DFT results

At the DFT-r2SCAN level, GaPd14Sn [P4/mmm, #123] shows a ratio of absorption cross-section to particle volume for a small sphere suspended in water at wavelengths of 400 to 700 nm of 18 μm²/μm³ and a ratio of absorption cross-section to particle volume for a small sphere suspended in water at wavelengths of 700 to 1350 nm of 3.9 μm²/μm³. According to r2SCAN+rVV10, La6P2SnTe3 [C2/m, #12] has a L* value of 60, a CIE 1976 a* coordinate of -4, a b* coordinate in CIELAB colour space of -6 and a CIELAB chroma of 7. According to r2SCAN+rVV10, C11H14N2OS [P-1] has an average net Bader charge per C atom of 0.22 e, an average net Bader charge per H atom of 0.11 e, an average net Bader charge per O atom of -1.23 e, an average net Bader charge per N atom of -1.33 e and an average net Bader charge per S atom of -0.05 e. According to DFT-r2SCAN, Ag3MgZn8 [P3m1, #156] has an Ag 4d projected DOS at the Fermi level (states/eV per Ag atom) of 0.036 and a Zn 3d projected DOS at the Fermi level (states/eV per Zn atom) of 0.005.